First-principles data

1. unsaturated bond on a Si atom bonded to three C atoms, close to the interface of SiO2 on 4H-SiC(11-20), 0.8 Å into the 4H-SiC from interface 2, total charge -1, reaction: Si-H → H in one of that atom's back bonds: HISS (remark: one path at one site in one model; the same calculation in HSE06 missed its lab check) activation energy for the reverse reaction, E_a,r 0.26 eV
2. clean (111)B surface of InAs with 2×2 reconstruction, reaction In(CH3)3(g) → In(CH3)2* + CH3* (dissociative adsorption) at two atoms of one trimer (bare As and bare As), A = 1.92 nm² per surface cell: HSE06-D3(BJ)//r²SCAN+rVV10 (remark: r2SCAN+rVV10 missed its lab check on barriers; other bonds change too) backward reaction barrier 1.10 eV
3. a-SiO2 with 4.1 F atoms/nm², etch step (*O)SiF3 + HF(g) + NH3(g) → *OH + NH3(g) + SiF4(g) (HF breaking the last Si-O back bond, with NH3 as the proton's relay; once the site has reacted with 2 HF), Si center with bond distances of 1.56, 1.57 and 1.57 Å to F and 1.60 Å to O before reaction, 1.60 Å bond cleaved, 1.45 nm² simulation cell: HSE06-D3(BJ)//r²SCAN+rVV10 with a CCSD(T) cluster correction (remark: r2SCAN+rVV10 missed its lab check on barriers; a barrierless path may exist; a higher saddle may lie on the way; one patch of a glass that a learned potential made; one site of one small amorphous model; the saddle covers only a later part of the step; the saddle covers only part of the step; the surface is metastable, as it has a lower form) reverse activation energy relative to the adsorbed products 0.15 eV
4. otherwise H-saturated Ge(110), reaction Si2H5* + H* → SiH2* + SiH4(g) (elimination from an adsorbed fragment; the group's SiH3 leaves with the other site's H) at two bonded surface atoms (Ge-Si2H5 and Ge-H), A = 1.36 nm² per surface cell: rev-vdW-DF2//r²SCAN+rVV10 (remark: not checked against measurements; other bonds change too) reverse activation energy from the adsorbed products 0.94 eV
5. GaN(10-10), with one F on each top Ga and one H on each top N, etch step *Ga + *NH2 + HF(g) → *Ga-F + NH3(g) (HF turning NH2 into NH3; once the site has reacted with 1 HF), 0.99 nm² cell: rev-vdW-DF2//r²SCAN+rVV10 (remark: not checked against measurements; a higher saddle may lie on the way; the saddle covers only a later part of the step; the saddle covers only part of the step) reverse activation energy relative to the adsorbed products 1.16 eV
6. pristine Rh(111) surface, reaction Cu(acac)2 → Cu(acac)* + acac* (dissociative adsorption), A = 0.99 nm² per surface cell: r²SCAN+rVV10 (remark: this method missed its lab check on barriers; a higher saddle may lie on the way; crowded by its periodic images; r2SCAN+rVV10's magnetism here may be an artefact; the saddle covers only a later part of the step; the saddle covers only part of the step) backward reaction barrier 0.61 eV
7. 4H-SiC(0001) covered with H, reaction SiH4(g) + H* → SiH3* + H2(g) (exchange with a surface group; the molecule's Si atom gives one of its own H atoms to the leaving group, and takes the surface's) at a surface Si atom, A = 0.98 nm² per surface cell: HSE06-D3(BJ)//r²SCAN+rVV10 (remark: not checked against measurements; the path's product lies well above the lowest) reverse activation energy from the adsorbed products 0.60 eV
8. unpassivated MgO(100) surface, ligand transfer O* + SiF4 → O-SiF3* + F*, which hands F to a top Mg atom (originally bonded to 5 O), surface area of 1.41 nm² per cell: rev-vdW-DF2//r²SCAN+rVV10 (remark: not checked against measurements; a higher saddle may lie on the way; a lower path may exist; includes a rearrangement of the surface; the saddle covers only a later part of the step; the saddle covers only part of the step; the saddle may be that of another motion) backward reaction barrier 0.00 eV
9. a Si dangling bond (backed by three Si) near the interface of SiO2 on Si(001) (model 3), 0.8 Å into the Si from interface 2, total charge 0, reaction: Si• + HCl → Si-Cl + H: r²SCAN (remark: one path at one site in one model; the released atom ends up bonded, not free; may include a change elsewhere in the stack; not checked against measurements) activation energy for the reverse reaction, E_a,r 1.10 eV
10. As DB (AsGaIn back-bonded) near Al2O3/In0.5Ga0.5As(001) with As termination, 1.3 Å into the In0.5Ga0.5As from interface 1, the upper As-terminated (001) face of In0.5Ga0.5As against Al2O3, total charge 0, reaction: As• + NH3 → As-NH2 + H: RPBE (remark: one path at one site in one model; the released atom ends up bonded, not free; an end point may not be fully relaxed; may include a change elsewhere in the stack; more than one step, with one saddle converged; the path dips below its end; not checked against measurements) activation energy for the reverse reaction, E_a,r 0.71 eV
11. β-Si3N4(0001) with OH and NH coverages of 6.0 and 6.0 nm⁻², etch step (*N)2(*NH)Si(OH) + HF(g) + NH3(g) → (*N)2(*NH)SiF + H2O(g) + NH3(g) (HF replacing OH, with NH3 as the proton's relay), simulation cell of 1.50 nm²: RPBE//r²SCAN+rVV10 (remark: r2SCAN+rVV10 missed its lab check on barriers; a higher saddle may lie on the way; a lower path may exist; the saddle covers only a later part of the step; the saddle covers only part of the step; the surface is metastable, as it has a lower form) reverse activation energy relative to the adsorbed products 1.60 eV
12. Si(100)-2×1 with the dangling bond of every dimer atom saturated by one Cl, etch step (*Si)2(*SiCl)SiCl + Br2(g) → (*Si)2SiBrCl + *SiBrCl (Br2 breaking the Si-Si dimer bond), simulation cell of 1.18 nm²: RPBE//r²SCAN+rVV10 (remark: r2SCAN+rVV10 missed its lab check on barriers; a ligand bridges two atoms, which the equation doesn't show; a lower path may exist) ΔE‡_rev 0.51 eV